Computed values

rev-vdW-DF2 run on GaS (gallium(II) sulfide) (R-3m), at 4 GPa (remark: doubtful) finished: conduction-band effective mass = 0.43 m_e
optB88-vdW run on C8H6Se2 (P21/c), on the lattice of C8H6S2 finished: conduction-band effective mass = 2.08 m_e
DFT-HSE06 run on AlB4N5 (I-4), +3% uniaxial strain along [001], other dimensions held finished: conduction-band effective mass = 0.40 m_e
rVV10 run on C13H10N4Se5 (C2) (remark: doubtful: the cells may differ in a second way, such as a distortion that only some of them made, so their differences needn't come from the stated change) finished: conduction-band effective mass = 2.16 m_e
DFT-r2SCAN run on KNbO3 (P4mm) (remark: doubtful) finished: conduction-band effective mass = 0.43 m_e
GFN1-xTB (tight binding) run on W3Se3S2Te (Cm), +2.25% shear strain between [100] and [010] (remark: doubtful: it relaxed to a cell whose proportions differ from the given one's by over 8%) finished: conduction-band effective mass = 0.52 m_e
vdW-DF3-opt1 run on CsRbCa2Bi2 (P4mm) finished: conduction-band effective mass = 0.15 m_e
rVV10 run on C20H14N2 (P-1), at 3 GPa finished: conduction-band effective mass = 2.33 m_e
DFT-PBEsol run on Sr3IrC3P2N (Pm) (remark: doubtful: the gap is so narrow that the bands may be inverted) finished: conduction-band effective mass = 2.10 m_e
rVV10 run on C5H12Cl2N2Pd (P212121), at 1.5 GPa (remark: doubtful) finished: conduction-band effective mass = 5.73 m_e
BEEF-vdW run on TlAgSe (P4/nmm) finished: conduction-band effective mass = 0.17 m_e
DFT-PBEsol run on Pb6Mg4Se4TeS5 (Pm) (remark: doubtful) finished: conduction-band effective mass = 0.26 m_e